Computed values

RPBE ΔSCF on r2SCAN+rVV10 geometries run on bare Ir(111), surface Ir atom (bonded to 9 Ir, and to Ta of the adsorbate; level with the adsorbate-free surface's top heavy atom) beside intact adsorbed TaCl5, coverage 0.98 per nm² (remark: its lab check passed, but had no case like this) finished: Ir 4f7/2 core-electron binding energy (CEBE) from EF on a scale anchored to one measured line = 60.47 eV, ΔEB(Ir 4f7/2) relative to the substrate line = -0.34 eV